DFT results

Formula, Space group, Theory, Result
Be3CdPo4, I-42m, r²SCAN+rVV10, K_0 48 GPa
AlCo3Fe5Zr3, No. 160, r²SCAN, shear modulus G 75 GPa; Young modulus 191 GPa
Ca3Cu3Hf8LuSrTe6Y, No. 139, GGA-PBEsol, magnetic moment 0.0 Bohr magnetons per atom
NaNb16O32Sr6, No. 25, r²SCAN, K_0 109 GPa
(110)-oriented molybdic oxide surface, No. 9, r²SCAN, surface energy 0.4 J m⁻²
GdO4Pa, No. 59, r²SCAN, atomic volume 13 Å³/atom
AgHf3S18Ti6, No. 164, r²SCAN, atomic volume 21 Å³/atom
BaCo2Si2, P21/c, r²SCAN, transport spin polarization (negative if minority spins dominate) 0.00 %; smallest principal value of the plasma frequency tensor 1.40 eV; maximum plasma frequency over all directions 2.78 eV; product of bulk resistivity and electron mean free path 31.9 10⁻¹⁶ Ω m²; ρ_0λ along the optimal transport axis 17.3 10⁻¹⁶ Ω m²; ρ × λ (worst-case axis) 63.0 10⁻¹⁶ Ω m²